DFT results

Task: estimate the harmonic transition-state theory on r2SCAN+rVV10//rev-vdW-DF2 result for the reaction SiH4* → SiH3* + H* on Si-terminated TaSi2(10-12) precovered with 3.9 N(CH3)2 per nm² (simulation cell of 1.53 nm² in the surface plane) (remark: the same calculation in rev-vdW-DF2 missed its lab check on clean surfaces' barriers; the layer rearranges into a higher form than its reference, and a lower one may exist).
Answer: log10 of the forward rate constant in s⁻¹ (200 °C) 12.8, log10 of the forward rate constant in s⁻¹ (300 °C) 12.8, log10 of the forward rate constant in s⁻¹ (400 °C) 12.9 and log10 of the reaction probability per collision from the gas (300 °C, if the layer doesn't block it) -0.8

Q: What does GGA-PBEsol give for the band of the Si-Cl stretch of Cl bonded to Si (mixed with the motion of the slab's own bonds; one mode per cell) at the reacting site before the step Cl* + H* → HCl(g) (at an adatom and the nearest rest atom (Si-Cl and Ge-H)) on otherwise clean Si(111)-2×2 with adatoms (lateral cell size 1.5 nm²)?
A: The mean length of the stretching bonds is 2.078 Å.

Q: What does LAK on r2SCAN geometries give for a Zn atom (bonded to 5 O; 3.90 Å from the defect) at an O vacancy holding two H (charge 0; as two H on metals; the missing O was bonded to 3 In and 1 Zn; nearest metals In at 2.0 Å, Zn at 2.3 Å, In at 2.5 Å, In at 2.5 Å and Zn at 2.6 Å) in a-InGaZnO (In:Ga:Zn = 2:1:3) (remark: such values missed their lab check; a learned potential made the glass)?
A: The quadrupole coupling C_Q of ⁶⁷Zn is -7.1 MHz.

Task: estimate the RPBE result for Ti at the coincidence interface of Rh(111) with TiN(001) (one solute atom per 1.00 nm², matched at 16:11 surface cells, rotated by 4.3°, TiN strained by 2.4% and -0.8%) (remark: the same calculation in r2SCAN missed its lab check; an idealized interface, with no sites tried inside the TiN).
Answer: Rice-Wang change in the work of separation per solute atom (negative if embrittling) (solute on the TiN fracture surface) 4.49 eV

Q: What does r²SCAN give for an O atom (bonded to 1 Ga and 2 Zn; 3.29 Å from the defect) at interstitial H (charge +1; as a hydroxyl; nearest metals Zn at 2.5 Å, Zn at 2.5 Å, Ga at 2.7 Å, Zn at 2.9 Å and Zn at 3.3 Å) in amorphous Ga-Zn-O with Ga:Zn = 1:5 (remark: such values missed their lab check; a learned potential made the glass)?
A: The quadrupole coupling C_Q of ¹⁷O is 5.53 MHz and the field-gradient asymmetry η is 0.14.

Task: estimate the HSE06-D3(BJ)//r2SCAN+rVV10 with a ωB97M-V cluster correction result for the etch step (*O)2SiF2 + HF(g) + NH3(g) → (*O)SiF3 + *OH + NH3(g) (HF breaking the Si-O back bond, with NH3 as the proton's relay) on low-quartz SiO2 (0001) surface capped with F at 9.7 atoms per nm² (periodic slab with a lateral area of 1.44 nm²) (remark: r2SCAN+rVV10 missed its lab check on barriers; a barrierless path may exist; a higher saddle may lie on the way; the saddle covers only a later part of the step).
Answer: activation barrier (from the start of the path) 0.28 eV and transition-state energy (relative to the separated reactants) -0.51 eV

Q: What does HSE give for an O vacancy with added F near the interface of orthorhombic Hf0.5Zr0.5O2(100) on amorphous SiO2 (in the amorphous SiO2, 1.9 Å away from interface 1) (remark: one site in one model; not checked against measurements)?
A: The passivation reaction energy (negative if exothermic) exchanging atoms with F2 molecules (Fermi level at mid-gap of orthorhombic Hf0.5Zr0.5O2) is -3.89 eV and the passivation reaction energy (negative if exothermic) from HF, releasing 1/2 H2 (Fermi level at mid-gap of orthorhombic Hf0.5Zr0.5O2) is -0.98 eV.

Task: estimate the r2SCAN+rVV10 result for (001)-oriented tetragonal P4mm BaTiO3 sandwiched between SrO-terminated SrRuO3(001) (bottom) and Al(001) (top), with the electrodes shorted (17 cation planes terminated by TiO2, cubic perovskite SrRuO3 and fcc Al electrodes strained to the film, abrupt, single domain, P pointing away from the top electrode, planes numbered from the top electrode) (remark: not checked against measurements; an electrode reconstructed).
Answer: mean cation Bader charge in cation plane 7 2.28 e, mean cation Bader charge in cation plane 8 1.56 e, mean cation Bader charge in cation plane 9 2.28 e, mean cation Bader charge in cation plane 10 1.56 e, mean cation Bader charge in cation plane 11 2.28 e and mean cation Bader charge in cation plane 12 1.56 e

Task: estimate the r2SCAN+rVV10 result for wurtzite ZnO with Be on 8.33% of the cation sites ((0001) film at +3% biaxial strain, one quasi-random Zn44Be4O48 cell) (remark: this method missed its lab check).
Answer: optical permittivity perpendicular to c 4.24 and optical permittivity along c 4.23

Task: estimate the r²SCAN result for interstitial N in PtAl2 in Fm-3m (most stable site, N next to 4 Al, host Pt displaced off the lattice sites) (remark: rough, from a coarse k-mesh).
Answer: relaxation volume 0.6 Å³

Task: estimate the HISS result for a nitrogen vacancy (VN) in h-boron nitride (spin state with total moment 0 μB for defect charge +1 and 1 μB for defect charge 0) (remark: such values missed their lab check).
Answer: relaxation energy (charge +1, from the geometry of charge 0) 1.13 eV, Huang Rhys factor (charge +1, from the geometry of charge 0) 22, effective phonon energy (charge +1, along the +1/0 configuration coordinate) 47 meV, relaxation energy (charge 0, from the geometry of charge +1) 0.69 eV, Huang Rhys factor (charge 0, from the geometry of charge +1) 14 and effective phonon energy (charge 0, along the +1/0 configuration coordinate) 44 meV

Q: What does optB88-vdW//rev-vdW-DF2 give for the dissociation of adsorbed Rh(CH2CHCH2)3 into adsorbed Rh(CH2CHCH2)2(CH2CHCH) and H on CH2CHCH2-precovered Rh(211) (2.2 CH2CHCH2 per nm²) (simulation cell of 1.78 nm² in the surface plane) (remark: the same calculation in rev-vdW-DF2 missed its lab check on clean surfaces' barriers)?
A: The activation barrier from the adsorbed reactant is 0.29 eV, the energy of the transition state relative to the gas-phase reactant is -1.74 eV and the energy of the transition state less that on the clean surface, both relative to the gas is 1.88 eV.